We ran rev-vdW-DF2 on Ir(EtCp)(chd) adsorbed on Ir(211) precovered with 7.7 CO per nm² (1.82 nm² cell, chd: 1,3-cyclohexadiene) (remark: an adsorbate's ring lies on the surface, and has nearly left its metal) and found that its Bader charge on the adsorbate (net) is 0.26 e, its work function shift upon adsorption is -0.97 eV and its highest harmonic vibrational frequency of the adsorbate is 3157 cm^-1.
When C on O's site next to interstitial Cu in monoclinic HfO2 (P21/c) (charge -1, on the O site with 4 Hf at 2.14 to 2.25 Å, atom: Hf with 6 O at 2.10 to 2.38 Å, 1 C at 2.16 Å and 1 Cu at 2.57 Å, 2.2 Å from the defect) is calculated with DFT (r2SCAN), the QTAIM atomic charge of Hf in the ground state is 2.49 e and the Bader charge difference Δq of Hf (defective minus pristine crystal) is -0.17 e.
When a neutral S atom on Si's site in H-passivated Si(001)-(2×1) with +1.5% biaxial in-plane strain (surface supercell of 2.44 nm²) is calculated with HSE06-D3(BJ)//r2SCAN+rVV10 (remark: r2SCAN+rVV10 missed its lab check; includes a rearrangement of the surface; may include the trapping of the dopant's carrier), the E_seg, 9th → 1st (outermost) layer (negative if favorable) is -0.68 eV, the E_seg(9→3), inter-row site, negative = favourable is 0.05 eV and the E(layer 3, under a dimer row) − E(layer 9) is -0.40 eV.
We ran r2SCAN+rVV10 on a gain peak (mostly the O-C stretch of CH3 bonded to O; the higher in wavenumber of 2 such) in the infrared difference spectrum (after less before, reacting groups only, field normal to the surface, 20 cm-1 line width) of the step O-H* + Si(nPr)(OMe)3 → O-Si(OMe)3* + C3H8 on amorphous SiO2 surface carrying 4.1 × 10¹⁴ OH/cm² (simulation cell of 1.5 nm²) (remark: such values missed their lab check in r2SCAN+rVV10; one small patch, and a learned potential made the glass; the product may have lower forms) and found that its wave number (harmonic) is 1111 cm^-1.